AlNi4Nb [No. 216] was studied in DFT-LDA, where its electronic density of states near the Fermi level (within about 0.4 eV) equals 0.932 states/eV per atom.
Within HSE12s, O(i)⁰ in PtAgRbF6 [No. 149] (27-atom cell) is found to have a calculated max. energy gap near E_F of 4.172 eV and a calculated E_LUMO − E_HOMO of 4.172 eV.
Within HSE06 hybrid DFT, a neutral H interstitial in La6RuPt2Pd [R3] (30-atom cell, from the pure elements) (remark: doubtful: it includes the strain energy of another functional's geometry) is found to have a formation energy of -0.5 eV.
A neutral F interstitial in Sc2IrO6 [P42/mnm] (36-atom cell) was studied in OFR2, where its electronic density of states near the Fermi level (within about 0.4 eV) equals 0.575 states/eV per atom.
The (0001) surface plane of Fe [No. 166] (3.9 Å film) was studied in DFT-LDA, where its vacuum work function equals 5.4 eV. Experiment gives Fe (β, bcc, Im-3m) a work function of 4.48 eV (below about 910 C transition, thermionic).
Within DFT (PBEsol), Mo(Si) in chalcopyrite MgSiP2 [No. 122] (1 in 16) is found to have a total spin moment m_s of the cell of 2 μB and a highest spin magnetic moment among all atomic sites of 1.023 μB.
Si(P) (site 2 of 3) in Al6AsP5 [No. 8] (1 in 15) was studied in DFT (PBEsol), where its substitution energy equals 2.6 eV.
Within HSE06 hybrid DFT, Vac(Zn)⁰ (site 4 of 5) in Zn5HgSe3Te3 [No. 8] (36-atom cell) is found to have a calculated max. energy gap near E_F of 1.282 eV and a calculated E_LUMO − E_HOMO of 0.000 eV.
Within r2SCAN meta-GGA, Ti3C2Si [No. 194] is found to have a unit-cell edge length a of 3.071 Å and a c-axis length of 17.69 Å. In the lab, it shows a = 3.068 Å.
Ni7Pt3 [No. 25] was studied in DFT (PBEsol), where its isotropic aggregate V_P equals 5.112 km s⁻¹, its transverse sound velocity v_t of the polycrystalline aggregate equals 2.567 km s⁻¹ and its elastic Debye temperature θ_D equals 374.9 K.
Within r2SCAN meta-GGA, Ag(Zn) in Ga2ZnS4 [No. 111] (1 in 4) is found to have a unit-cell edge length a of 5.171 Å, a c-axis length of 5.519 Å, an avg. dopant–NN distance (4 neighbors) of 2.474 Å and a volumetric strain based on volume per atom of 1.757 %.
Within r2SCAN+rVV10, Sb(Se) (site 2 of 3) in Ga3InTeSe3 [No. 156] (1 in 12) (remark: doubtful: the moment doesn't fit the electron count, so bands are partly filled on this k-mesh) is found to have a total spin moment m_s of the cell of 0.541 μB and a highest spin magnetic moment among all atomic sites of 0.052 μB.
Within vdW-DF-C09, the (101) surface plane of Pd2Ca3 [No. 127] (14.5 Å film) is found to have an electronic density of states near the Fermi level (within about 0.2 eV) of 0.515 states/eV per atom.
Within DFT-LDA, the (100) surface plane of LiNaTe [No. 62] (11.4 Å film) is found to have an ionization potential of 5.6 eV.
A neutral Pd-on-Cl antisite in a sheet of PdCl2 (36-atom cell) was studied in r2SCAN meta-GGA, where its total spin moment m_s of the cell equals 1 μB and its highest spin magnetic moment among all atomic sites equals 0.341 μB.
Within HSE06 hybrid DFT, the (10-10) surface plane of Al6Zn2Ni [No. 189] (11.9 Å film) is found to have an electronic density of states near the Fermi level (within about 0.2 eV) of 0.272 states/eV per atom.
Within DFT (PBEsol), B(O) (3-fold site) in AuPt2CaO6 [No. 12] (1 in 18) is found to have a substitution energy of 1.2 eV.
Within TASK, Al(Sb)⁰ (site 2 of 5) in Al5Ga2As2Sb5 [No. 160] (42-atom cell) (remark: doubtful: the moment doesn't fit the electron count, so bands are partly filled on this k-mesh) is found to have a total spin moment m_s of the cell of 0.890 μB and a highest spin magnetic moment among all atomic sites of 0.083 μB.
Within r2SCAN meta-GGA, the (0001) surface plane of Sn2Se3 [No. 167] (9.7 Å film) is found to have an average nearest-neighbour interatomic distance of 2.743 Å, a separation of the film's two opposite outermost atomic planes of 8.456 Å and a minimum distance between any two atoms of 2.694 Å.
Within EV93, the (11-20) surface plane of AlAuV4C2 [No. 187] (5.8 Å film) is found to have an electronic density of states near the Fermi level (within about 0.2 eV) of 0.767 states/eV per atom.
Within HSE06 hybrid DFT, the (010) surface of PtSeTe [C2/m] (9.9 Å film) is found to have a calculated band gap E_g of 0.0 eV.
Within r2SCAN+SOC, the (100) surface plane of Zn4Sr2Ba [No. 71] (4.4 Å film) (remark: doubtful: it includes the strain energy of another functional's geometry) is found to have a surface energy per unit area of 0.6 J/m².
The (11-20) surface of AuCu3Sn2Bi2 [P3m1] (6.4 Å film) was studied in HSE06 hybrid DFT, where its vacuum work function equals 4.3 eV.
The (100) surface plane of Ca2AsH [No. 129] (8.7 Å film) was studied in DFT-LDA (remark: doubtful: it includes the strain energy of another functional's geometry), where its surface energy per unit area equals 0.8 J/m².
CoRb3H6 [No. 225] was studied in HISS+SOC, where its calculated band gap E_g equals 5.4 eV.
Within DFT-LDA, Al3GaN2P2 [No. 156] is found to have a calculated band gap E_g of 0.0 eV.
The (100) surface plane of Sc5SeS5 [No. 12] (5.5 Å film) was studied in PET-OMAD-S (machine-learned potential), where its surface energy per unit area equals 1.7 J/m².
Within DFT (PBEsol), Ga4AlZn3 [No. 166] (remark: doubtful: the cell and its end members may not have kept one structure) is found to have an energy of mixing ΔE_mix (reference states: Zn3Ga5 and Zn3Al5, both in space group R-3m) of 5.338 meV per atom.
IrScLu5O12 [No. 1] was studied in HSE06 hybrid DFT, where its VRH shear modulus G equals 74.89 GPa, its VRH Young's modulus equals 194.8 GPa, its highest spin magnetic moment among all atomic sites equals 1.464 μB, its energy of mixing ΔE_mix (reference states: Sc6IrO12 and Lu6IrO12, both in space group R-3) equals 2.335 meV per atom, its Hill-averaged Poisson ratio equals 0.300 and its isotropic aggregate V_P equals 5.388 km s⁻¹.
The (10-10) surface plane of Sr7Ba2 [No. 164] (11.6 Å film) was studied in WC, where its electronic density of states near the Fermi level (within about 0.2 eV) equals 0.956 states/eV per atom.
Within OFR2, Bi2AuPtBa [No. 11] is found to have a calculated band gap E_g of 0.0 eV.
BeCs2O2 [No. 12] was studied in HSE06 hybrid DFT, where its minimum distance between any two atoms equals 1.503 Å.